DFT results

r²SCAN+rVV10//rev-vdW-DF2 predicts that the reaction 2 Ni(tmeda)Cl2(g) + 10 Al(CH3)2Cl(g) → Ni2Al3(s) + 7 Al(CH3)Cl2(g) + 2 tmeda(g) + 13 CH3(g) (tmeda: tetramethylethylenediamine) (remark: this method missed its lab check, putting depositions too far uphill) has an electronic reaction energy of 17.09 eV, a reaction free energy with each gas at 1 bar (200 °C) of 9.27 eV, a reaction free energy with each gas at 1 bar (300 °C) of 7.93 eV and a reaction free energy with each gas at 1 bar (400 °C) of 6.59 eV. harmonic transition-state theory on optB88-vdW//rev-vdW-DF2 predicts that the Langmuir–Hinshelwood reaction of NH3* with Cl* yielding NH2* and HCl* on N-terminated epsilon-TaN(10-11) (remark: the same calculation in rev-vdW-DF2 missed its lab check on barriers; freeing the products takes more than this barrier; only an estimate, as no saddle converged; a reactant or product has no intact minimum) has a log10 of the forward rate constant in s⁻¹ (200 °C, per site at unit coverages) of -5.8, a log10 of the forward rate constant in s⁻¹ (300 °C, per site at unit coverages) of -2.4 and a log10 of the forward rate constant in s⁻¹ (400 °C, per site at unit coverages) of 0.1. RPBE on r²SCAN+rVV10 geometries predicts that an MFM capacitor at 0 V (ferroelectric: tetragonal P4mm KNbO3 (001), both electrodes: Ir (001)) (17 cation planes thick, ending in KO, fcc Ir strained to fit the film, abrupt single-domain model) (remark: the same calculation in HSE06 missed its lab check; carriers spilled into the film in r2SCAN+rVV10, so barriers and fields reflect a pinned band edge, not the interface) has an electron barrier (interface that the polarization points away from) of 0.38 eV, an electron barrier (interface that the polarization points toward) of -0.10 eV, a hole barrier (interface that the polarization points away from) of 1.26 eV and a hole barrier (interface that the polarization points toward) of 1.74 eV. r²SCAN on HSE06 geometries gives Au(i) in quartz (SiO2) [P3221] (charge 0, spin 1/2, about C1 symmetry, nucleus: Au with 4 O at 2.33 to 2.65 Å and 1 Si at 2.42 Å, part of the defect and with the most spin) (remark: transition-metal guests' couplings missed their lab check; this charge is never the stable one) an isotropic ¹⁹⁷Au hyperfine coupling a of 2395 MHz and an axial ¹⁹⁷Au hyperfine coupling b (A∥ = a + 2b) of 1.72 MHz. LAK with a full core hole on r²SCAN geometries gives an O atom (neighbours Ga at 1.81 Å (which has 4 O), In at 2.11 Å (5 O), In at 2.34 Å (5 O); 2.06 Å from the defect) at an O vacancy (charge +2; the missing O was bonded to 1 In, 1 Ga and 1 Zn; nearest metals Zn at 1.7 Å, Ga at 2.0 Å, In at 2.3 Å, Ga at 2.6 Å and Ga at 2.8 Å) in amorphous In-Ga-Zn oxide (In:Ga:Zn = 1:3:2) (1 eV broadening, energy scale calibrated to ZnO's measured peak) (remark: such values missed their lab check; a learned potential made the glass) an onset of the O K-edge absorption (where the cross-section reaches 0.25 Mb) of 531.44 eV, a centroid of the O K-edge absorption (over 528 to 548 eV) of 538.37 eV, a peak energy of the O K-edge absorption (1st of 3 peaks) of 532.7 eV, a peak energy of the O K-edge absorption (2nd of 3 peaks) of 536.1 eV and a peak energy of the O K-edge absorption (3rd of 3 peaks) of 540.8 eV. DD-r²SCAN predicts that the H(i)-H(i) complex in zincblende GaSb (energetically preferred configuration in each charge state) (remark: not checked against measurements) has an isotropic principal value of the elastic dipole (positive if it expands the crystal) (charge 0) of 2.4 eV. HSE06-D3(BJ)//r²SCAN+rVV10 predicts that the reaction O-AlCl2* + H2O → O-AlCl(OH)* + HCl (co-reactant's ligand exchange; following O-H* + AlCl3 → O-AlCl2* + HCl; the grafted Al is bonded to one O and one OH of the surface) on amorphous InGaZnO4 with 6.9 OH/nm² (1.16 nm² slab cell) (remark: r2SCAN+rVV10 missed its lab check on barriers; a higher saddle may lie on the way; one patch of a glass that a learned potential made; the barrier may be largely the molecule's release from another site) has an activation barrier (from the adsorbed state) of 0.89 eV, a transition-state energy (relative to the separated reactants) of 0.06 eV, a reverse barrier (from the adsorbed products) of 0.09 eV and an overall barrier (largest rise from any state to a later one, desorption included) of 1.31 eV. B2GP-PLYP-D3(BJ)//ωB97X-D3(BJ) gives the Co⁺ + OH + 2e⁻ product channel in the electron ionization of gas-phase Co(OH) (remark: not checked against measurements) a thermochemical threshold energy at 0 K of 10.57 eV. ωB97M-V//ωB97X-D3(BJ) gives gaseous OsCp (name: (cyclopentadienyl)osmium) (remark: a ground state's spin is unsure) a Os 5d share of the extra electron's orbital in the relaxed anion of 59 %, a C 2p share of the extra electron's orbital in the relaxed anion of 29 %, a share of the extra electron's orbital in the relaxed anion that lies outside the free atoms' occupied shells of 12 % and a root-mean-square radius of the extra electron's orbital in the relaxed anion of 1.9 Å. r²SCAN+rVV10 predicts that one Au adatom on free-standing monolayer 1H-MoS2 with a 21.8° pentagon/heptagon tilt grain boundary (Mo-Mo bonded) (remark: this method missed its lab check) has a binding energy (at its deepest site, against the free atom, positive if bound) of 2.56 eV, an energy relative to the free atom (at the transition state for passing through) of -0.50 eV, an energy relative to bulk Au (at its deepest site) of 1.26 eV, an energy relative to bulk Au (at the transition state for passing through) of 3.31 eV, an energy relative to an adatom on the pristine sheet (at its deepest site) of -1.51 eV and an energy relative to an adatom on the pristine sheet (at the transition state for passing through) of 0.54 eV. r²SCAN+rVV10 gives the ligand transfer F* + SiHCl(CH3)2 → Cl* + SiHF(CH3)2, which hands Cl to a top In atom (originally bonded to 3 O and 3 F) on fluorinated In2O3(111) surface of the bixbyite phase at a F coverage of 3.4 nm⁻² (lateral cell area of 1.78 nm²) (remark: this method missed its lab check on barriers) an activation barrier (from the adsorbed state) of 0.81 eV, a transition-state energy (relative to the separated reactants) of 0.30 eV, a reverse barrier (from the adsorbed products) of 1.74 eV and an overall barrier (largest rise from any state to a later one, desorption included) of 0.81 eV. DFT (r2SCAN) predicts that a Zn atom (bonded to 3 O and 1 H; to 4 O without the defect; 1.71 Å from the defect) at an O vacancy holding one H (charge +1; as H on metal; the missing O was bonded to 2 Ga and 2 Zn; nearest metals Zn at 1.8 Å, Zn at 2.0 Å, Ga at 2.5 Å, Zn at 3.0 Å and Ga at 3.0 Å) in amorphous gallium-zinc oxide (1:1 Ga:Zn) (remark: not checked against measurements; a learned potential made the glass; without the cell's charged background, about 0.2 eV higher per unit of positive charge; with the core hole its sign may differ) has an initial-state Zn 1s binding-energy shift (relative to its element's mean in the defect-free film) of -0.08 eV and an initial-state Zn 1s binding-energy shift (relative to the same atom without the defect) of 0.46 eV.